DFT results

We ran r2SCAN+rVV10 on an isolated Ta adatom on W(100) (remark: this method missed its lab check on barriers; the slab's magnetism may be an artefact) and found that its hopping barrier along the easiest diffusion direction is 1.691 eV, its second-lowest directional hopping barrier for surface diffusion is 1.748 eV and its Ea (exchange mechanism, adatom with surface atom) is 2.210 eV.
When the surface reaction COOH_ads → CO_ads + OH_ads on Ni2Al3(10-11), Al termination is calculated with r2SCAN+rVV10//rev-vdW-DF2 (remark: not checked against measurements), the reaction energy at infinite separation of the adsorbed species is -1.16 eV.
We ran r2SCAN+rVV10 on anatase TiO2 with 4 Ti replaced by Sb and 1 Ti vacancy per 16 f.u. (most stable configuration found, fully relaxed cell, P1 symmetry) (remark: not checked against measurements) and found that its effective coordination number of Sb is 5.9, its maximum deviation of antimony from its ideal crystallographic position is 0.08 Å and its maximum deviation of oxygen from its ideal crystallographic position is 0.39 Å.
We ran DD-r2SCAN on Ti on Mo's site in 2H-MoS2 (space group P63/mmc) (net spin 0 μB at charge 0 and 1 μB at charge -1) (remark: such values missed their lab check) and found that its E_rel (q = 0, from the q = -1 geometry) is 0.01 eV, its Huang-Rhys parameter for charge state 0, from the relaxed geometry of charge state -1 is 0.24, its effective phonon energy ħΩ in charge state 0, along the 0/-1 configuration coordinate is 29 meV, its E_rel (q = -1, from the q = 0 geometry) is 0.01 eV, its Huang-Rhys parameter for charge state -1, from the relaxed geometry of charge state 0 is 0.23 and its effective phonon energy ħΩ in charge state -1, along the 0/-1 configuration coordinate is 29 meV.
We ran LAK on r2SCAN geometries on an O atom (bonded to 2 In, 1 Ga and 1 Zn; 3.22 Å from the defect) at an O vacancy (charge 0; the missing O was bonded to 3 In; nearest metals In at 1.9 Å, In at 1.9 Å, In at 2.3 Å, Zn at 3.5 Å and Zn at 3.5 Å) in amorphous In-Ga-Zn oxide (In:Ga:Zn = 3:1:2) (remark: such values missed their lab check; a learned potential made the glass; the sign means little, as η is near 1) and found that its nuclear quadrupole coupling constant C_Q of ¹⁷O is 1.71 MHz.
We ran r2SCAN on r2SCAN+rVV10 geometries on a surface Ta atom (bonded to 5 O, and to O of the adsorbate; 1.9 Å below the adsorbate-free surface's top heavy atom) beside reacted acetic acid (split into C2H3O2 (on Ta) and H (on O)) on amorphous Ta2O5 surface with OH at an areal density of 4.7 nm⁻² (at a coverage of 0.79/nm²) (remark: one small patch, and a learned potential made the glass; the surface is metastable, as it has a lower form; other products may be lower) and found that its ground-state q_Bader(Ta) is 2.97 e and its net Bader charge of the core-ionized tantalum atom, core-hole charge included is 2.85 e.
We ran optB88-vdW//rev-vdW-DF2 on the reaction Ti(N(CH3)2)4(g) + 9/4 [AlH(CH3)2]2(g) → Al3Ti(s) + 3/2 Al(CH3)3(g) + 4 CH3NCH2(g) + 2 H2(g) + 9/2 CH4(g) (remark: this method missed its lab check, putting depositions too far uphill) and found that its ΔEel for the reaction is 4.14 eV, its free energy change of the reaction at 200 °C, 1 bar of each gas is -1.65 eV, its free energy change of the reaction at 300 °C, 1 bar of each gas is -2.76 eV and its free energy change of the reaction at 400 °C, 1 bar of each gas is -3.86 eV.
We ran r2SCAN+rVV10 on the reaction Si-OH + H2S → Si-SH + H2O of one molecule with one Si-OH bond in OH-containing amorphous SiO2 (OH/Si molar ratio 1/6, cell composition Si36O75H6) (one site selected for a low-lying product, d(Si–O) = 1.62 Å, ∠Si–O–H = 118°, attacked Si with 4 O neighbors, leaving O with 1 H and 1 Si) (remark: barely checked against measurements; the glass is a bond-switching model; probably about 0.2 eV too low, to judge by coupled cluster on molecules) and found that its ΔE‡ (relative to the separated gas molecule and glass) is 1.46 eV and its barrier height from the molecule's lowest-energy configuration adjacent to the bond is 2.11 eV.
When PtSi (space group Pnma) (MnP-type, b < a < c, uniaxial tension along [100], all other stress components relaxed) is calculated with r2SCAN meta-GGA (remark: in r2SCAN the structure is unstable, or nearly so, even before it's strained), the stored elastic energy at 1% elongation is 0.9 meV/atom, the stored elastic energy at 2.5% elongation is 5.4 meV/atom, the stored elastic energy at 5% elongation is 18.9 meV/atom, the stored elastic energy at 7.5% elongation is 36.6 meV/atom, the stored elastic energy at 10% elongation is 57.4 meV/atom and the stored elastic energy at 11.5% elongation is 70.0 meV/atom.
We ran r2SCAN+rVV10 on the band of the antisymmetric C-H stretch of CH3 bonded to C (2 modes per cell) at the reacting site after the step O-H* + O-Si(nPr)Cl2* → (O)2Si(nPr)Cl* + HCl (earlier: Si(nPr)Cl3 binds at O-H and loses Cl as HCl) on a-SiO2 with 4.1 surface OH sites per nm² (lateral cell size 1.5 nm²) (remark: such values missed their lab check in r2SCAN+rVV10; one small patch, and a learned potential made the glass; the product may have lower forms) and found that its harmonic freq. (intensity-weighted avg.) is 3097 1/cm, its 0→1 transition wavenumber (Morse oscillator estimate) is 2969 1/cm and its harmonic frequency of the deuterated isotopologue (D replacing H) is 2294 1/cm.
When As on Si's site next to Se on Si's site in diamond cubic Si (space group Fd-3m) (charge 0, spin 1/2, about C3v symmetry, nucleus: Si with 4 Si at 2.36 Å, 3.68 Å from the atom with the most spin, mean of 6 alike) is calculated with DD-PBE0 on HSE06 geometries (remark: probably depends on the cell's size; the isotropic part lacks core polarization), the ²⁹Si isotropic hf coupling (Axx + Ayy + Azz)/3 is -13.8 MHz and the anisotropic ²⁹Si hyperfine constant b (A∥ = a + 2b) is -0.65 MHz.
We ran r2SCAN meta-GGA on an O atom (bonded to 3 Ga; to 2 Ga and 1 Zn without the defect; 3.98 Å from the defect) at an O vacancy (charge +2; the missing O was bonded to 2 Ga and 1 Zn; nearest metals Zn at 1.6 Å, Ga at 2.2 Å, Ga at 2.6 Å, Zn at 3.2 Å and Ga at 3.3 Å) in amorphous Ga-Zn-O with Ga:Zn = 1:1 (remark: not checked against measurements; a learned potential made the glass; includes a lasting rearrangement of the glass; without the cell's charged background, about 0.2 eV higher per unit of positive charge; with the core hole its sign may differ) and found that its initial-state chemical shift of the O 1s binding energy from its mean in the defect-free film is 0.65 eV and its initial-state O 1s core-level shift (CLS) from the same atom's binding energy in the pristine structure is 0.58 eV.
We ran r2SCAN-D4/SMD//B3LYP-D4 with 12 explicit outer waters on the aqueous acid–base equilibrium [Ba(C2H6O7P2)(H2O)7] ⇌ [Ba(C2H5O7P2)(H2O)6]⁻ + H⁺ + H2O (ligand, in any protonation state: 1-hydroxyethane-1,1-diphosphonate) (remark: the same calculation in ωB97M-V/SMD missed its lab check; the method's mean absolute error on like measurements is 2.6 log units) and found that its acid dissociation constant (pKa) at 25 °C is 9.5.
We ran r2SCAN ΔSCF on r2SCAN+rVV10 geometries on a surface Hf atom (bonded to 6 O and H, and to C of the adsorbate; 1.8 Å below the adsorbate-free surface's top heavy atom) beside intact adsorbed BMe3 on hydroxylated monoclinic HfO2(-111), with 2.3 terminal OH and 2.3 bridging OH per nm² (coverage 0.76 per nm²) (remark: its lab check passed, but had no case like this; less sure for a transition metal in a compound) and found that its Hf 4f7/2 binding energy shift relative to the substrate peak is 0.18 eV, its initial-state component of the Hf 4f7/2 binding energy shift with respect to the substrate line is 0.14 eV and its relaxation contribution to the Hf 4f7/2 chemical shift with respect to the substrate peak is 0.04 eV.
We ran r2SCAN meta-GGA on interstitial F in RuO2 (space group P42/mnm) (most stable site, F next to 3 Ru and 4 O, host O displaced off the lattice sites) (remark: run without spin, though r2SCAN would give the crystal moments) and found that its partial charge on fluorine from Bader analysis is -0.58 e and its F Bader volume is 8.3 Å3.
We ran HSE06 on r2SCAN geometries on an O atom (of a hydroxyl; neighbours In at 2.23 Å (which has 6 O), In at 2.26 Å (5 O), In at 2.28 Å (5 O); H at 0.984 Å; 0.98 Å from the defect) at interstitial H (charge +1; as a hydroxyl; nearest metals In at 2.4 Å, In at 2.6 Å, Zn at 2.8 Å, In at 2.8 Å and In at 2.8 Å) in amorphous In-Zn oxide (In:Zn = 5:1) (remark: such values missed their lab check; a learned potential made the glass) and found that its nuclear quadrupole coupling constant C_Q of ¹⁷O is -5.05 MHz and its electric-field-gradient (EFG) asymmetry η is 0.49.
When an O atom (bonded to 1 In and 2 Ga; to 2 Ga without the defect; 2.45 Å from the defect) at interstitial H (charge -1; as H on metal; nearest metals Ga at 1.7 Å, In at 2.3 Å, Ga at 2.9 Å, Ga at 3.2 Å and In at 3.3 Å) in amorphous In-Ga oxide (In:Ga = 3:1) is calculated with r2SCAN meta-GGA (remark: such values missed their lab check; a learned potential made the glass; usually not the lowest form at this charge), the nuclear quadrupole coupling constant C_Q of ¹⁷O is -3.27 MHz and the electric-field-gradient (EFG) asymmetry η is 0.80.
We ran r2SCAN meta-GGA on Ni at the Σ3 (112)[1-10] symmetric tilt grain boundary in fcc Rh (substituting on the most open Rh site, one solute atom per 0.71 nm²) (remark: this method missed its lab check) and found that its impurity segregation energy with respect to the substitutional position in bulk Rh (negative = attractive) is 0.04 eV.
We ran B2GP-PLYP-D3(BJ)//ωB97X-D3(BJ) on the gas-phase dissociative ionization e⁻ + IrCp(vtms)(CO) → IrCp(vtms) + CO⁺ + 2 e⁻ (vtms: vinyltrimethylsilane) (remark: not checked against measurements) and found that its 0 K thermochemical limit for the reaction is 16.42 eV.
We ran r2SCAN meta-GGA on a Ga atom (neighbours O at 1.85, 1.88, 1.96, 2.01 and 2.17 Å; nearest metal Ga at 3.03 Å; 1.77 Å from the defect) at an O vacancy (charge +2; the missing O was bonded to 3 Ga; nearest metals Ga at 1.8 Å, Ga at 2.5 Å, Ga at 2.5 Å, Ga at 2.5 Å and Ga at 3.1 Å) in Ga2O3 with an amorphous structure (remark: such values missed their lab check; a learned potential made the glass; includes a lasting rearrangement of the glass) and found that its nuclear quadrupole coupling constant C_Q of ⁷¹Ga is -17.4 MHz and its electric-field-gradient (EFG) asymmetry η is 0.77.
We ran HSE06 on r2SCAN geometries on a Ga atom (bonded to 4 O at 1.81 to 1.84 Å) in amorphous In-Ga-O with In:Ga = 1:5 (pristine structure from quench run 5) (remark: such values missed their lab check; a learned potential made the glass) and found that its nuclear quadrupole coupling constant C_Q of ⁷¹Ga is 10.9 MHz.
We ran RPBE on r2SCAN geometries on Fe diffusing by the vacancy mechanism in ZrN (space group Fm-3m) (N-site species + V_N pair, chemical-potential range cut off by elemental precipitation or spontaneous vacancies, stability against other compounds not imposed) (remark: the same calculation in r2SCAN missed its lab check; diffusion in real samples may be far faster) and found that its activation energy of diffusion with equilibrium vacancies, Zr-rich is 2.47 eV and its activation energy of diffusion with equilibrium vacancies, N-rich is 4.44 eV.
When the surface reaction CH2C(CH2)N_ads → CH2CN_ads + CH2_ads on NiAl(100), Al termination is calculated with rev-vdW-DF2, the transition-state C–C bond length for the bond being broken is 2.32 Å, the abs(ν_imag) at the TS, rigid slab is 346 1/cm, the net charge on the adsorbate at the saddle point (Bader partitioning) is -2.54 e and the ZPE difference between transition state and initial state is -0.15 eV.
When an O atom (bonded to 1 Ga and 3 Zn; 3.20 Å from the defect) at an O vacancy (charge +2; the missing O was bonded to 1 In, 1 Ga and 2 Zn; nearest metals Zn at 2.1 Å, Zn at 2.3 Å, Ga at 2.3 Å, In at 2.6 Å and Ga at 2.9 Å) in amorphous indium gallium zinc oxide with an atomic ratio of In:Ga:Zn = 1:1:4 is calculated with r2SCAN meta-GGA (remark: not checked against measurements; a learned potential made the glass; without the cell's charged background, about 0.2 eV higher per unit of positive charge; with the core hole its sign may differ), the initial-state chemical shift of the O 1s binding energy from its mean in the defect-free film is 0.47 eV and the initial-state O 1s core-level shift (CLS) from the same atom's binding energy in the pristine structure is -0.01 eV.